Calculated properties

When an atomically thin sheet of 2H-MoTe<sub>2</sub> (2-layer-thick film) is calculated with vdW-DF-cx, the electron effective mass is 0.56 m_e. When a (100) slab of monoclinic RbAuI<sub>3</sub> (rubidium gold iodide) (#12) (11.7 Å thin film) is calculated with r2SCAN, the surface energy is 0.13 J/m2. We ran PBEsol+D3 on the (010) surface of Ga3AlP2As2 (Cm) (4.0 Å film) and found that its ionization potential is 5.47 eV. We ran SCAN on P<sub>C</sub> (next to 6 Ti) in rhombohedral NbTi<sub>3</sub>C<sub>4</sub> (niobium titanium carbide) (#166) (1 of 16 replaced) (remark: doubtful: it includes the strain energy of another functional's geometry) and found that its substitution energy is 1.06 eV. When the (100) surface of SnPb2Ge3 (I-4m2) (4.5 Å film) is calculated with LDA, the theoretical smallest direct gap is 0.560 eV. We ran PBEsol on tetragonal YScInN<sub>3</sub> (yttrium scandium indium nitride) (#107) and found that its bulk modulus is 178 GPa. We ran r2SCAN on WS2 (P63/mmc) and found that its theoretical band gap is 0.99 eV. Experimentally, WS2 (P63/mmc) has a band gap of 1.3 eV (2H, bulk). We ran rev-vdW-DF2 on trigonal Hf<sub>3</sub>SeS<sub>5</sub> (#157) and found that its volume is 22.1 Å³/atom. When orthorhombic TiNbSi<sub>2</sub> (titanium niobium silicide) (#71) is calculated with PET-OMat-S (machine-learned potential), the bulk modulus is 152 GPa. When the (100) surface of D023 ZrAl3 (I4/mmm) (4.0 Å film) is calculated with PBE, the surface energy is 1.68 J/m2. We ran PBE+D3(BJ) on an atomically thin sheet of trigonal WSSe (#164) (2-layer-thick film) and found that its cleavage energy is 0.57 J/m2. When Cd<sub>Al</sub> (next to 3 As and 1 Sb) in rhombohedral Al<sub>2</sub>AsSb (#160) (1 of 14 replaced) is calculated with RPBE, the theoretical widest gap near the Fermi level is 0.888 eV and the theoretical gap between filled and empty levels is 0.000 eV. We ran HSE06@PBE on a (100) slab of orthorhombic Ga<sub>2</sub>AlP<sub>3</sub> (gallium aluminum phosphide) (#44) (3.9 Å thin film) and found that its electron affinity is 3.43 eV. We ran r²SCAN+rVV10 on an atomically thin sheet of trigonal In<sub>2</sub>GaSeS<sub>3</sub> (#156) (1L) and found that its density of states within about 0.2 eV of the Fermi level is 0.422 states/eV per atom. When Ir<sub>Ni</sub> in rhombohedral CoNiSi<sub>4</sub> (cobalt nickel silicide) (#166) (1 of 4 replaced) is calculated with PBEsol, the substitution energy is 0.04 eV. We ran PBEsol on rhombohedral Zr<sub>3</sub>NbC<sub>4</sub> (zirconium niobium carbide) (#166) and found that its lattice constant a is 3.255 Å and its lattice constant c is 31.94 Å.